With r2SCAN+rVV10, we obtain for orthorhombic CH6ClN2NaO2 (space group Pmn2_1) an electric field gradient Vzz at C of 2.94 ×10²¹ V/m², a ηQ(C) of 0.06, an electric field gradient Vzz at Cl of 0.66 ×10²¹ V/m², a ηQ(Cl) of 0.81, an unsigned quadrupole coupling constant (QCC) of Cl of 1.30 MHz and a highest NQR transition frequency for Cl of 0.717 MHz.

Calculations on Ca2Co(BO3)2 (space group C2/m) with r2SCAN+U yield an electric field gradient Vzz at Ca of -0.90 ×10²¹ V/m², a ηQ(Ca) of 0.62, an unsigned quadrupole coupling constant (QCC) of Ca of 0.891 MHz, a highest NQR transition frequency for Ca of 0.183 MHz, an electric field gradient Vzz at Co of -10.7 ×10²¹ V/m² and a ηQ(Co) of 0.63.

Calculations on RbHg2Br5 (space group P21/m) with r2SCAN+rVV10 yield an electric field gradient Vzz at Rb of 2.11 ×10²¹ V/m², a ηQ(Rb) of 0.08, an unsigned quadrupole coupling constant (QCC) of Rb of 6.81 MHz and a highest NQR transition frequency for Rb of 3.41 MHz.

Calculations on Pd5Pt2Ag2 (space group P-1) with DFT-r2SCAN yield an electric field gradient Vzz at Ag of -0.52 ×10²¹ V/m² and a ηQ(Ag) of 0.62.

With r2SCAN+U, we obtain for double perovskite Ca2MnWO6 an electric field gradient Vzz at Ca of -2.35 ×10²¹ V/m², a ηQ(Ca) of 0.43, an unsigned quadrupole coupling constant (QCC) of Ca of 2.32 MHz, a highest NQR transition frequency for Ca of 0.488 MHz, an electric field gradient Vzz at Mn of -1.01 ×10²¹ V/m² and a ηQ(Mn) of 0.58.

Calculations on rhombohedral Ca3 Mg2 Ni7 (space group R-3m) with DFT-r2SCAN yield an electric field gradient Vzz at Mg of -2.23 ×10²¹ V/m², a ηQ(Mg) of 0.00, an unsigned quadrupole coupling constant (QCC) of Mg of 10.7 MHz and a highest NQR transition frequency for Mg of 3.22 MHz.

With DFT-r2SCAN, we obtain for orthorhombic B4 In1 O7 (space group Pmn2_1) an electric field gradient Vzz at In of -9.55 ×10²¹ V/m², a ηQ(In) of 0.63, an unsigned quadrupole coupling constant (QCC) of In of 178 MHz and a highest NQR transition frequency for In of 28.7 MHz.

Calculations on orthorhombic Cr1 I1 Te1 (space group Pmmn) with r2SCAN+rVV10 yield an electric field gradient Vzz at I of -29.3 ×10²¹ V/m², a ηQ(I) of 0.15, an unsigned quadrupole coupling constant (QCC) of I of 487 MHz and a highest NQR transition frequency for I of 146 MHz.

Calculations on Ti2AuZn2 (space group P4/mbm) with DFT-r2SCAN yield an electric field gradient Vzz at Ti of -3.84 ×10²¹ V/m², a ηQ(Ti) of 0.57, an unsigned quadrupole coupling constant (QCC) of Ti of 23.0 MHz, a highest NQR transition frequency for Ti of 4.75 MHz, an electric field gradient Vzz at Zn of 0.66 ×10²¹ V/m² and a ηQ(Zn) of 0.71.

With DFT-r2SCAN, we obtain for Ca3AgIn3 (space group C2/m) an electric field gradient Vzz at Ag of -6.89 ×10²¹ V/m² and a ηQ(Ag) of 0.05.

Calculations on triclinic C4H12N4O7Zn (space group P-1) with r2SCAN+rVV10 yield an electric field gradient Vzz at Zn of -9.22 ×10²¹ V/m², a ηQ(Zn) of 0.60, an unsigned quadrupole coupling constant (QCC) of Zn of 27.2 MHz and a highest NQR transition frequency for Zn of 7.68 MHz.

With DFT-r2SCAN, we obtain for RbPdF3 (space group Pm-3m) an electric field gradient Vzz at Rb of 0.00 ×10²¹ V/m², an electric field gradient Vzz at Pd of 0.00 ×10²¹ V/m², an electric field gradient Vzz at F of 14.9 ×10²¹ V/m² and a ηQ(F) of 0.00.